Computed values

According to WC, a Sb-for-Sn substitution in orthorhombic La$_{5}$AuSn$_{2}$ (Pbam) (25% Sb) has a density of states within about 0.4 eV of the Fermi level of 1.102 states/eV per atom.

According to r2SCAN meta-GGA, Al substituting for In in Mg6RhIn2 (P31m) (1 in 12) (remark: doubtful) has a density of states within about 0.4 eV of the Fermi level of 0.353 states/eV per atom.

At the r2SCAN meta-GGA level, MgTiGa2 (P4/mmm) shows a density of states within about 0.4 eV of the Fermi level of 0.387 states/eV per atom.

According to HSE06 hybrid DFT, a Cl-for-O substitution in tetragonal GdSnO (P4/nmm) (1 in 8) has a density of states within about 0.4 eV of the Fermi level of 0.192 states/eV per atom, a spin polarisation near the Fermi level of 5.26 % and a largest spin moment on one atom of 6.940 μB.

At the r2SCAN meta-GGA level, Sn substituting for Ga in MgGa (P-1) (1 in 16) shows a density of states within about 0.4 eV of the Fermi level of 0.272 states/eV per atom.

According to DFT (PBEsol), a neutral vacancy on the O sublattice (3-fold site) in orthorhombic Sr$_{2}$Fe$_{3}$O$_{3}$S$_{2}$ (Pbam) (40-atom cell) has a density of states within about 0.4 eV of the Fermi level of 0.535 states/eV per atom, a spin polarisation near the Fermi level of -45.47 %, a net spin moment of the cell of 41.54 μB and a largest spin moment on one atom of 3.095 μB.

According to DFT (PBEsol), a Cd-for-Mg substitution in tetragonal Mg$_{2}$Rh (I4/mcm) (1 in 16) has a density of states within about 0.4 eV of the Fermi level of 0.450 states/eV per atom.

According to HSE06+D3(BJ), monoclinic NbWS$_{4}$ (Cm) has a density of states within about 0.4 eV of the Fermi level of 0.294 states/eV per atom.